We ran r²SCAN+rVV10 on the reaction H2(g) + Br* → H* + HBr(g) (exchange with a surface group; the two bonds swap partners) at a surface Si atom on Br-covered Si(001)-2×1 (2.36 nm² surface cell) and found that its zero-point vibrational energy (ZPVE) correction to the barrier height, measured from the adsorbed state is 0.05 eV, its ZPE correction to the transition state energy, referenced to the separated reactants is 0.08 eV, its zero-point vibrational energy (ZPVE) correction to the adsorption energy of the reactant before it reacts is 0.03 eV and its zero-point vibrational energy (ZPVE) correction to the reaction energy between separated reactants and separated products is 0.07 eV.
We ran r²SCAN+rVV10 on the reaction O-H* + SiH2I2 → O-SiH2I* + HI (first ligand exchange) on a-SiO2 with 4.1 OH/nm² (1.45 nm² surface cell) (remark: one patch of a glass that a learned potential made) and found that its zero-point vibrational energy (ZPVE) correction to the barrier height, measured from the adsorbed state is -0.01 eV, its ZPE correction to the transition state energy, referenced to the separated reactants is 0.00 eV, its zero-point vibrational energy (ZPVE) correction to the adsorption energy of the reactant before it reacts is 0.01 eV and its zero-point vibrational energy (ZPVE) correction to the reaction energy between separated reactants and separated products is -0.13 eV.
When the reaction H* + H* → H2(g) (recombinative desorption) at the two atoms of one dimer (Si-H and Ge-H) on H-covered Si(001)-2×1 (2.36 nm² surface cell) is calculated with r²SCAN+rVV10 (remark: other bonds change too; the surface rearranged as it relaxed), the zero-point correction to the activation barrier is -0.09 eV and the ΔE_ZPE of the reaction, with the products at infinite separation is -0.15 eV.
We ran r²SCAN+rVV10 on the etch step (*Ge)2(*GeH)GeH + H2O(g) + H2O(g) → (*Ge)2(*GeH)Ge(OH) + H2(g) + H2O(g) (H2O replacing H, with a second H2O as the proton's relay) on hydrogen-passivated Ge(100)-2×1 surface with one hydrogen atom on each dimer atom (1.28 nm² surface cell) and found that its ZPE correction to E_a (adsorbed state → TS) is -0.11 eV, its zero-point energy correction to the TS energy with respect to the isolated reactants is 0.01 eV, its ΔZPE for co-adsorption of both molecules prior to reaction is 0.12 eV and its zero-point contribution to ΔE_rxn from separated reactants to separated products is -0.15 eV.
We ran r²SCAN+rVV10 on the reaction N-H* + CoCp2 → N-Co(C5H5)* + CpH (first ligand exchange) on β-Si3N4(0001) terminated with 6.0 NH2 and 6.0 NH groups per nm² (1.50 nm² surface cell) and found that its zero-point vibrational energy (ZPVE) correction to the barrier height, measured from the adsorbed state is -0.13 eV, its ZPE correction to the transition state energy, referenced to the separated reactants is -0.12 eV and its zero-point vibrational energy (ZPVE) correction to the adsorption energy of the reactant before it reacts is 0.01 eV.
When the reaction RuCp2 → Ru(C5H5)* + C5H5* (dissociative adsorption) on bare Rh(111) (0.99 nm² cell) is calculated with r²SCAN+rVV10 (remark: crowded by its periodic images; r2SCAN+rVV10's magnetism here may be an artefact; the saddle covers only a later part of the step; the saddle may be that of another motion), the zero-point correction to the activation barrier, from the start of the path is -0.02 eV and the ZPE correction to the transition state energy, referenced to the separated reactants is -0.12 eV.
When the ligand transfer F* + AlCl(CH3)2 → Cl* + AlF(CH3)2, which hands Cl to a top Zr atom (originally bonded to 5 F and 3 O) on fluorinated monoclinic ZrO2(-111), with 18.0 F per nm² (1.33 nm² cell) is calculated with r²SCAN+rVV10 (remark: the starting site has a lower form; the surface is metastable, as it has a lower form), the ΔZPE of activation from the adsorbed state is -0.02 eV, the ZPE correction to the transition-state energy (vs. separated reactants) is 0.04 eV and the ΔZPE_ads (before reaction) is 0.06 eV.
We ran r²SCAN+rVV10 on the ligand transfer F* + AlCl(CH3)2 → CH3* + AlFCl(CH3), which hands CH3 to a top Sn atom (originally bonded to 5 O and 1 F) on rutile-structured SnO2(110) after surface fluorination to 9.3 F/nm² (1.29 nm² surface cell) (remark: its electronic state is in doubt; other bonds change too; sensitive to the slab's thickness; the path was followed in a higher electronic state) and found that its zero-point energy correction to the activation barrier, measured from the initial state of the path is 0.06 eV.
When the reaction O-H* + O-Mg(C5H5)* → (O)2Mg* + CpH (later ligand exchange; following O-H* + MgCp2 → O-Mg(C5H5)* + CpH; the grafted Mg is bonded to one O and one OH of the surface) on a-InGaZnO4 with 6.9 OH/nm² (1.16 nm² surface cell) is calculated with r²SCAN+rVV10 (remark: one patch of a glass that a learned potential made), the zero-point correction to the activation barrier is -0.12 eV.
When the reaction C5H5* + H* → CpH (ligand's removal by adsorbed hydrogen; following CpH → C5H5* + H*) on clean Ir(111) (1.02 nm² surface cell) is calculated with r²SCAN+rVV10, the zero-point correction to the activation barrier is -0.03 eV and the ΔE_ZPE of the reaction, with the products at infinite separation is 0.06 eV.
We ran r²SCAN+rVV10 on the etch step *Al + *OH + HCl(g) → *Al-Cl + H2O(g) (HCl turning OH into H2O; once the site has reacted with 1 HCl) on clean (0001) facet of α-Al2O3 (1.37 nm² surface cell) and found that its ΔZPE of activation from the adsorbed state is -0.03 eV, its ZPE correction to the transition-state energy (vs. separated reactants) is 0.03 eV, its ΔZPE_ads (before reaction) is 0.06 eV and its zero-point vibrational energy correction to the overall reaction energy, separated reactants to separated products is 0.01 eV.
We ran r²SCAN+rVV10 on the reaction O-Hf(NMe2)3* + H2O → O-Hf(NMe2)2(OH)* + HNMe2 (co-reactant's ligand exchange; following O-H* + Hf(NMe2)4 → O-Hf(NMe2)3* + HNMe2; the grafted Hf is bonded to one O and two OH of the surface) on hydroxylated hexagonal La2O3(0001) with a surface OH concentration of 10.0 × 10¹⁴ cm⁻² (1.20 nm² surface cell) (remark: the saddle covers only a later part of the step) and found that its zero-point correction to the activation barrier, from the start of the path is -0.02 eV and its ZPE correction to the transition state energy, referenced to the separated reactants is 0.16 eV.
We ran r²SCAN+rVV10 on the reaction Mg(C5H5)2(g) + H* → MgC5H5* + C5H6(g) (exchange with a surface group; the molecule's C atom bonds to the surface group's H atom, and the rest of the molecule stays on the surface) at a surface Ga atom on H/GaN(0001) (H coverage of 3/4 monolayer, surface supercell of 1.05 nm²) (remark: crowded by its periodic images; other bonds change too) and found that its zero-point vibrational energy (ZPVE) correction to the barrier height, measured from the adsorbed state is -0.04 eV and its ZPE correction to the transition state energy, referenced to the separated reactants is -0.04 eV.